Calculated properties

We ran r2SCAN+SOC on holes in In2Te3 (space group Imm2) (remark: The undoped crystal's own electrons and holes change the coefficient by 10 μV/K or more up to 10¹⁸ per cm³ at 600 K and up to 10¹⁹ at 900 K, and the second set's often at heavier doping and lower temperature too. Those values, of which some even have their sign reversed, hang on the gap, and on giving electrons and holes the same relaxation time. r2SCAN usually makes a gap too narrow. HSE06 gives these bands a gap of 0.86 eV) and found that its (S²σ/τ)_max at T = 300 K is 9.8 ×10¹⁰ W/(m K² s), its (S²σ/τ)_max at T = 600 K is 18 ×10¹⁰ W/(m K² s) and its (S²σ/τ)_max at T = 900 K is 25 ×10¹⁰ W/(m K² s).
We ran r²SCAN on germania (space group Ima2) and found that its C11 is 110 GPa, its C12 is 48.3 GPa, its C13 is 15.0 GPa, its C22 is 37.7 GPa, its C23 is 5.0 GPa and its C33 is 43.7 GPa.
We ran r²SCAN on CaGeIrO6 (space group P-31c) (at 600 K) and found that its wavenumber below which modes carry 50% of the heat in a polycrystal with 100 nm grains is 84 cm^-1 and its wavenumber below which modes carry 90% of the heat in a polycrystal with 100 nm grains is 177 cm^-1.
When zirconium diselenide (space group P6_3mc) (at a temperature of 600 K) is calculated with r2SCAN+rVV10, the wavenumber below which modes carry 50% of the heat in a polycrystal with 100 nm grains is 62 cm^-1 and the wavenumber below which modes carry 90% of the heat in a polycrystal with 100 nm grains is 135 cm^-1.
We ran PBEsol+SOC on Zr5SiSb3 (space group P63/mcm) and found that its ωp (E ∥ a) is 2.1 eV and its c-axis plasma frequency is 2.8 eV.
When Pd3Te2 (space group R32) is calculated with PBEsol+SOC, the ħω_max is 26 meV.
We ran r2SCAN+rVV10 on In2S5 (space group Cc) and found that its largest phonon frequency in the Brillouin zone is 477 cm^-1, its average phonon frequency ⟨ω⟩ is 204 cm^-1, its Debye characteristic temperature from the first moment of the phonon spectrum is 391 K, its widest phononic band gap is 83 cm^-1, its vibrational energy at 0 K is 37.9 meV/atom and its constant-volume specific heat (Cv, 298 K) is 0.404 J g⁻¹ K⁻¹.
When Sc3RuPt2Ga3 (space group P-62m) is calculated with PBEsol+SOC, the electrical resistivity along the a axis at 300 K is 67 μΩ-cm and the resistivity ρc at T = 300 K is 86 μΩ-cm.